Computed values

crystal  space group  system  functional  remark  result
Ca3In2O6  I4/mmm  -  r2SCAN  -  mean electron mass 0.33 m_e
Bi4Te4SeS  P2/m  -0.75% uniaxial strain along [010]  GW (G0W0 from r2SCAN)  -  theoretical band gap 0.73 eV
C2H7N3S2  P-1  at 1 GPa  HSE06+D3(BJ)  -  volume 9.2 Å³/atom
In₄BAs₃Sb₂  R3m  -  PET-OMat-S (machine-learned potential)  -  energy of formation 0.04 eV/atom
intermetallic Fe₇Co₂  P3̄m1  +1.5% biaxial strain in (0001), no Poisson relaxation  optPBE-vdW  -  theoretical band gap 0.00 eV
titanium tin platinum selenide (TiSnPtSe₆)  R3  at the lattice parameters of TiSnPtS₆  r2SCAN  -  theoretical smallest direct gap 0.582 eV
Ce₂GeCl₂  P3̄m1  -  r2SCAN+D3(BJ)  -  net moment 0.39 μB/atom
yttrium sulfide (Y₅S₆)  C2/m  -  OFR2  -  density of states within about 0.4 eV of the Fermi level 0.364 states/eV per atom
copper indium tin antimonide (Cu₄In₃Sn₂Sb)  P3m1  -  r2SCAN  -  volume 20.3 Å³/atom
carbon diselenide (CSe₂)  P4₂/mnm  -  rVV10  doubtful  hole mass (harmonic mean over directions) 0.943 m_e
lithium orthovanadate (Li₃VO₄)  I4/mmm  at the lattice parameters of Li₃NbO₄  PET-OMat-S (machine-learned potential)  -  elastic constant C44 89.53 GPa; Poisson's ratio (Hill average) 0.133; longitudinal speed of sound in a polycrystal 7.133 km/s; transverse speed of sound in a polycrystal 4.640 km/s; elastic Debye temperature 721.6 K
francium rubidium potassium chloride (FrRbK₂Cl₄)  P2/m  -  HSE06  -  mean distance from the Fr site to its 6 nearest neighbours 3.468 Å